DFT results

formula & case & functional & maximum magnitude of the restoring force acting on the outgoing GeF$_{2}$ [eV/Å] & outward normal displacement Δz of GeF$_{2}$ at the force maximum [angstrom] & polar emission angle of GeF$_{2}$ on clearing the surface [deg] & lateral KE of the ejected GeF$_{2}$ as it comes clear [eV] & rovibrational kinetic energy of GeF$_{2}$ as it clears the surface [eV] & substrate kinetic energy as GeF$_{2}$ escapes from the surface [eV] \\
\hline
clean Ge(100)-p(2×2) (buckled dimers) + 6.3 HF/nm² & recoil ejection of GeF2 from the surface, individual trajectory after a 3.928 eV surface-normal kick toward the vacuum on GeF$_{2}$ as a whole, linked to the slab by 2 Ge–Ge bonds, its Ge located 3.38 Å below the uppermost atom, 1.28 nm² cell at 0 K & r2SCAN molecular dynamics & 2.63 & 0.890 & 19 & 0.02 & 0.21 & 0.75 \\